When an O atom (bonded to 2 In and 1 Ga; 2.61 Å from the defect) at interstitial H (charge -1; as H on metal; nearest metals Zn at 1.6 Å, In at 2.1 Å, Zn at 2.8 Å, In at 3.0 Å and Ga at 3.3 Å) in amorphous InGaZnO4 is calculated with r²SCAN (remark: such values missed their lab check; a learned potential made the glass; usually not the lowest form at this charge), the C_Q (e²qQ/h) of ¹⁷O is 4.79 MHz and the asymmetry parameter η of the electric field gradient tensor is 0.32.